Relaxed structures from a DFT study of interstitial O in amorphous Ga-Zn oxide (Ga:Zn = 1:2)

They can include metastable forms and reference structures, such as a clean host or a free molecule. Learned potentials proposed many of the starting structures, and made any amorphous part.

A periodic cell (Ga24O85Zn48, charge -1, net moment 1 μB), relaxed in HSE06:
157
Lattice="12.67 0 0 0 12.67 0 0 0 12.67" pbc="T T T"
O 2.163 2.085 0.023
Ga 0.484 9.088 0.088
O 8.692 9.905 0.057
Zn 3.445 10.611 0.058
O 6.769 11.655 0.14
O 6.697 7.917 0.317
O 11.791 10.263 0.597
Zn 5.838 0.56 0.695
O 4.075 12.288 0.787
Zn 7.11 6.133 0.906
O 11.723 1.85 0.963
Zn 8.813 3.77 1.028
Zn 10.209 9.193 1.01
Zn 6.894 9.899 0.968
Ga 10.227 0.85 1.226
Zn 1.021 6.093 1.295
Ga 10.281 6.191 1.284
Zn 4.308 5.701 1.52
O 0.821 0.303 1.649
O 1.01 8.068 1.582
O 8.852 2.007 1.656
O 3.252 9.838 1.821
O 8.708 5.551 2.047
Zn 12.253 11.479 2.061
O 2.615 5.442 2.233
O 11.892 5.734 2.172
O 6.132 1.146 2.489
O 5.869 6.227 2.531
Zn 4.416 11.218 2.506
O 10.345 7.948 2.576
O 10.528 12.261 2.569
O 6.026 9.954 2.689
Ga 2.086 8.994 2.908
Ga 7.688 1.847 3.084
Zn 5.522 8.081 3.221
O 1.009 10.855 3.268
Zn 12.104 7.438 3.399
Zn 7.362 5.276 3.477
Zn 1.84 12.654 3.459
Zn 11.98 4.359 3.568
Zn 4.795 1.578 3.772
Ga 2.692 4.554 3.781
O 3.63 8.212 3.818
O 3.765 12.485 3.821
O 7.177 3.412 3.886
Zn 9.188 8.078 4.048
O 3.617 3.035 4.068
O 0.799 8.504 4.285
Ga 10.005 12.042 4.34
O 8.583 0.9 4.374
O 1.019 3.94 4.403
Zn 6.93 10.24 4.37
O 10.478 3.753 4.506
O 7.316 8.201 4.516
O 11.055 10.406 4.747
Ga 0.178 10.2 4.797
O 8.629 10.897 4.946
O 1.303 0.816 5.143
O 11.95 6.219 5.054
Zn 10.131 2.092 5.255
Zn 2.176 2.452 5.322
O 8.138 5.649 5.3
O 2.874 5.667 5.298
Ga 3.564 7.439 5.435
O 10.838 0.395 5.647
Zn 10.111 5.298 5.573
Zn 4.368 12.119 5.642
O 5.573 1.173 5.729
Zn 7.503 3.765 5.765
Zn 0.907 5.378 5.787
O 5.308 6.796 5.762
O 5.706 10.752 5.756
O 9.865 8.111 5.881
Zn 7.549 0.867 6.034
Ga 7.113 7.08 6.021
Ga 9.639 9.925 6.178
O 0.974 10.865 6.294
Zn 4.615 5.141 6.525
Zn 11.595 7.47 6.531
O 8.738 2.561 6.713
Ga 1.452 12.611 6.751
O 5.921 3.785 6.893
O 2.718 8.108 6.865
O 3.123 2.781 7.01
Ga 4.856 2.168 7.105
O 3.252 12.499 7.17
Ga 6.598 10.822 7.325
O 10.63 5.77 7.443
O 8.032 9.633 7.421
Zn 11.188 12.498 7.447
Zn 1.671 9.559 7.489
O 10.582 10.623 7.61
O 7.562 12.399 7.563
O 0.901 5.14 7.74
O 7.457 6.764 7.809
O 12.661 8.398 7.822
O 0.29 0.376 8.124
O 3.674 5.577 8.104
Zn 2.114 6.801 8.108
Ga 9.65 2.627 8.351
O 11.426 3.103 8.414
Zn 2.536 3.951 8.381
Ga 11.882 4.861 8.486
Zn 9.294 6.626 8.483
Ga 11.527 9.5 8.748
O 5.44 10.698 8.707
O 9.999 0.854 8.789
O 5.632 1.947 8.768
Zn 6.7 3.604 8.777
Zn 3.751 11.687 8.862
Ga 8.446 12.631 9.145
Ga 8.622 9.499 9.155
O 2.301 10.343 9.163
O 10.108 8.348 9.291
Zn 12.434 1.571 9.548
O 8.53 3.546 9.454
Ga 6.796 6.671 9.564
O 5.913 4.932 9.947
Ga 4.067 5.741 9.939
O 2.445 7.052 10.043
O 5.13 7.334 9.978
Zn 5.516 9.411 10.042
O 7.33 8.665 10.138
O 8.878 11.065 10.079
O 3.044 4.186 10.222
O 11.777 5.619 10.151
O 11.964 10.475 10.158
O 8.497 6.363 10.323
Ga 5.657 1.012 10.355
Zn 1.058 11.276 10.353
O 4.084 0.067 10.454
Zn 2.663 8.928 10.511
O 7.403 0.449 10.56
Zn 0.891 6.378 10.909
Zn 10.876 7.269 10.891
O 0.11 2.732 11.037
Zn 8.714 4.609 11.091
O 0.172 0.097 11.241
O 12.583 7.901 11.532
O 4.333 9.302 11.559
Zn 11.291 11.533 11.599
Zn 1.972 3.647 11.655
Zn 5.642 3.975 11.761
Zn 11.822 4.219 11.755
Zn 8.263 8.137 11.8
Ga 8.29 11.652 11.84
O 5.357 2.032 11.928
O 1.738 10.094 11.883
Zn 5.036 7.563 12.025
Zn 3.491 0.92 12.119
O 4.577 5.675 12.322
O 0.875 5.102 12.356
O 9.838 12.551 12.356
Ga 0.457 1.409 12.533
O 7.352 4.471 12.56
O 10.175 4.67 12.578
O 9.965 7.452 12.617

A periodic cell (Ga24O85Zn48, charge -2), relaxed in r2SCAN:
157
Lattice="12.67 0 0 0 12.67 0 0 0 12.67" pbc="T T T"
O 8.701 9.895 0.031
Ga 0.475 9.084 0.126
Zn 3.424 10.634 0.061
O 6.773 11.649 0.138
Ga 0.593 1.142 0.206
O 6.687 7.939 0.299
O 11.654 2.048 0.51
O 11.78 10.276 0.614
Zn 5.84 0.555 0.688
O 4.071 12.305 0.778
Zn 7.077 6.151 0.889
Zn 6.898 9.884 0.95
Zn 8.758 3.806 1.03
Zn 10.207 9.19 1.018
Ga 10.285 0.955 1.139
Zn 1 6.064 1.288
Ga 10.293 6.171 1.27
Zn 4.283 5.737 1.532
O 8.876 2.043 1.635
O 1.012 8.05 1.607
O 0.895 0.204 1.726
O 3.321 9.765 1.794
O 8.685 5.589 2.037
Zn 12.307 11.468 2.095
O 11.883 5.73 2.201
O 2.6 5.468 2.265
O 6.148 1.164 2.471
O 5.854 6.261 2.542
Zn 4.434 11.19 2.491
O 10.62 12.423 2.541
O 10.359 7.953 2.585
O 6.052 9.954 2.684
Ga 2.094 9.007 2.925
Ga 7.708 1.873 3.067
Zn 5.503 8.105 3.239
O 1.087 10.753 3.29
Zn 12.104 7.426 3.429
Zn 1.902 12.625 3.366
Zn 7.362 5.321 3.483
Zn 11.965 4.436 3.677
Zn 4.811 1.584 3.763
Ga 2.689 4.561 3.811
O 3.815 12.469 3.799
O 7.159 3.441 3.853
O 3.631 8.258 3.88
Zn 9.184 8.031 4.041
O 3.616 3.028 4.075
O 0.802 8.438 4.341
Zn 6.976 10.253 4.35
Ga 10.034 12.118 4.302
O 8.597 0.923 4.357
O 1.02 3.926 4.444
O 10.409 3.778 4.502
O 7.326 8.208 4.531
O 11.088 10.473 4.688
Ga 0.198 10.155 4.81
O 8.658 10.944 4.919
O 1.349 0.755 5.108
O 11.964 6.168 5.08
Zn 10.153 2.134 5.315
Zn 2.17 2.416 5.322
O 2.88 5.669 5.334
O 8.127 5.661 5.313
Ga 3.546 7.457 5.487
Zn 4.378 12.113 5.629
O 10.84 0.43 5.671
O 5.568 1.18 5.716
Zn 7.467 3.773 5.739
Zn 10.093 5.26 5.675
O 5.714 10.741 5.719
O 5.305 6.83 5.814
O 9.93 8.138 5.844
Zn 0.913 5.342 5.867
Zn 7.548 0.874 6.015
Ga 7.12 7.1 6.056
Ga 9.688 9.952 6.125
O 0.968 10.827 6.321
Zn 4.596 5.168 6.563
Zn 11.604 7.42 6.582
O 8.647 2.539 6.699
Ga 1.469 12.575 6.729
O 5.9 3.807 6.89
O 2.714 8.09 6.946
O 3.103 2.761 7.023
Ga 4.851 2.179 7.099
O 3.269 12.462 7.167
Ga 6.596 10.809 7.297
O 8.038 9.622 7.376
O 10.653 5.784 7.476
Zn 1.66 9.546 7.54
O 7.538 12.397 7.543
Zn 11.189 12.531 7.474
O 10.602 10.643 7.583
O 0.908 5.102 7.804
O 7.493 6.758 7.838
O 12.662 8.389 7.864
O 11.356 3.096 8.037
O 0.327 0.312 8.143
O 3.635 5.577 8.134
Zn 2.043 6.784 8.171
Ga 9.628 2.628 8.31
Zn 2.527 3.919 8.428
Ga 11.892 4.738 8.588
Zn 9.339 6.585 8.563
O 5.437 10.686 8.686
O 9.974 0.857 8.78
O 5.655 1.959 8.757
Zn 6.715 3.628 8.768
Ga 11.518 9.522 8.755
Zn 3.748 11.666 8.868
Ga 8.592 9.494 9.127
Ga 8.425 12.633 9.126
O 2.304 10.321 9.209
O 10.094 8.383 9.306
O 8.552 3.587 9.442
Zn 12.638 1.527 9.56
Ga 6.78 6.69 9.575
O 5.923 4.948 9.942
Ga 4.047 5.738 9.965
O 5.094 7.343 9.979
Zn 5.461 9.405 10.029
O 11.68 5.717 10.105
O 2.379 6.974 10.128
O 7.292 8.68 10.126
O 11.974 10.538 10.146
O 8.863 11.063 10.055
Ga 5.657 1.024 10.345
O 3.181 4.095 10.253
O 4.086 0.066 10.442
O 0.143 3.159 10.426
O 8.476 6.394 10.376
Zn 1.081 11.308 10.377
O 7.403 0.459 10.561
Zn 2.585 8.867 10.56
Zn 0.76 6.261 10.941
Zn 10.876 7.302 10.903
Zn 8.761 4.625 11.096
O 0.227 0.182 11.268
Zn 1.838 3.618 11.473
O 12.605 7.908 11.543
O 4.29 9.312 11.553
Zn 11.31 11.569 11.596
Zn 5.611 3.982 11.738
Zn 8.266 8.117 11.774
Ga 8.298 11.643 11.826
O 5.35 2.034 11.928
O 1.715 10.114 11.91
Zn 11.806 3.793 12.004
Zn 4.999 7.591 12.042
Zn 3.494 0.946 12.1
O 4.582 5.702 12.339
O 9.846 12.555 12.34
O 0.77 4.987 12.41
O 7.326 4.493 12.542
O 2.11 2.102 12.579
O 10.174 4.645 12.588
O 9.972 7.456 12.629

A periodic cell (Ga24O85Zn48, charge -2), relaxed in HSE06:
157
Lattice="12.67 0 0 0 12.67 0 0 0 12.67" pbc="T T T"
O 8.713 9.895 0.028
Ga 0.481 9.058 0.146
Zn 3.437 10.6 0.075
O 6.799 11.652 0.146
Ga 0.602 1.139 0.238
O 6.702 7.933 0.293
O 11.66 2.033 0.529
O 11.795 10.258 0.63
Zn 5.853 0.55 0.69
O 4.091 12.283 0.768
Zn 7.08 6.145 0.891
Zn 8.761 3.797 1.009
Zn 10.209 9.175 1.014
Zn 6.913 9.884 0.952
Ga 10.283 0.952 1.149
Ga 10.291 6.154 1.248
Zn 1.001 6.04 1.285
Zn 4.293 5.707 1.542
O 8.879 2.042 1.639
O 1.013 8.036 1.628
O 0.889 0.209 1.755
O 3.313 9.763 1.815
O 8.693 5.578 2.022
Zn 12.308 11.466 2.112
O 11.874 5.729 2.184
O 2.603 5.441 2.254
O 6.148 1.177 2.467
O 5.862 6.259 2.538
Zn 4.434 11.188 2.494
O 10.618 12.422 2.545
O 10.348 7.963 2.587
O 6.06 9.952 2.684
Ga 2.088 9.005 2.939
Ga 7.708 1.872 3.067
Zn 5.501 8.105 3.24
O 1.089 10.751 3.302
Zn 12.099 7.434 3.409
Zn 1.896 12.622 3.396
Zn 7.379 5.314 3.472
Zn 11.953 4.436 3.664
Zn 4.806 1.579 3.763
O 7.16 3.439 3.844
Ga 2.676 4.546 3.801
O 3.816 12.465 3.806
O 3.625 8.251 3.882
O 3.598 3.018 4.063
Zn 9.186 8.075 4.052
O 0.788 8.451 4.344
Ga 10.036 12.128 4.306
O 8.586 0.921 4.358
O 1.009 3.925 4.432
Zn 6.97 10.253 4.362
O 10.404 3.79 4.5
O 7.318 8.211 4.535
O 11.102 10.499 4.706
Ga 0.204 10.165 4.822
O 8.671 10.935 4.9
O 1.348 0.756 5.131
O 11.961 6.181 5.064
Zn 10.132 2.15 5.32
Zn 2.159 2.422 5.324
O 2.874 5.663 5.313
O 8.118 5.663 5.309
Ga 3.54 7.445 5.481
Zn 4.38 12.12 5.636
O 10.832 0.45 5.666
O 5.56 1.188 5.721
Zn 7.452 3.777 5.729
Zn 10.094 5.275 5.664
O 5.727 10.758 5.734
Zn 0.906 5.35 5.84
O 5.293 6.819 5.804
O 9.932 8.178 5.843
Zn 7.54 0.881 6.024
Ga 7.101 7.091 6.04
Ga 9.693 9.983 6.136
O 0.992 10.83 6.321
Zn 4.582 5.157 6.546
Zn 11.606 7.452 6.556
O 8.627 2.546 6.696
Ga 1.475 12.574 6.746
O 5.889 3.804 6.884
O 2.701 8.079 6.929
O 3.099 2.764 7.023
Ga 4.842 2.181 7.102
O 3.27 12.465 7.176
Ga 6.601 10.822 7.311
O 8.052 9.657 7.391
O 10.639 5.847 7.454
Zn 1.663 9.542 7.543
Zn 11.187 12.571 7.472
O 10.604 10.674 7.59
O 7.535 12.41 7.558
O 0.897 5.123 7.778
O 7.474 6.787 7.823
O 12.646 8.425 7.852
O 11.309 3.173 7.963
O 0.33 0.321 8.148
O 3.637 5.568 8.124
Zn 2.057 6.777 8.167
Ga 9.621 2.65 8.3
Zn 2.504 3.927 8.418
Ga 11.863 4.788 8.528
Zn 9.321 6.644 8.537
O 5.435 10.677 8.684
O 9.965 0.885 8.777
O 5.641 1.96 8.757
Zn 6.704 3.621 8.762
Ga 11.508 9.545 8.751
Zn 3.751 11.66 8.873
Ga 8.591 9.516 9.139
Ga 8.426 12.655 9.134
O 2.314 10.306 9.217
O 10.092 8.407 9.316
O 8.536 3.579 9.437
Ga 6.777 6.682 9.56
Zn 0.02 1.432 9.657
O 5.916 4.947 9.932
Ga 4.048 5.728 9.948
O 5.1 7.332 9.975
Zn 5.473 9.399 10.028
O 11.696 5.717 10.076
O 2.385 6.966 10.119
O 7.299 8.684 10.121
O 8.86 11.084 10.06
O 3.155 4.107 10.243
O 11.967 10.527 10.162
Ga 5.654 1.029 10.343
O 4.084 0.078 10.436
O 0.14 3.098 10.45
O 8.47 6.397 10.351
Zn 1.083 11.245 10.414
O 7.396 0.466 10.561
Zn 2.609 8.849 10.563
Zn 0.765 6.246 10.932
Zn 10.892 7.293 10.896
Zn 8.754 4.63 11.078
O 0.253 0.142 11.314
Zn 1.835 3.592 11.474
O 12.61 7.879 11.575
O 4.304 9.295 11.553
Zn 11.323 11.543 11.636
Zn 5.616 3.985 11.741
Zn 8.27 8.121 11.767
Ga 8.311 11.645 11.832
O 5.352 2.033 11.927
O 1.726 10.07 11.928
Zn 11.81 3.773 12.005
Zn 5.024 7.572 12.031
Zn 3.511 0.938 12.112
O 0.773 4.974 12.4
O 4.598 5.691 12.353
O 9.856 12.552 12.351
O 7.333 4.492 12.53
O 2.117 2.084 12.589
O 10.176 4.636 12.569
O 9.971 7.444 12.619
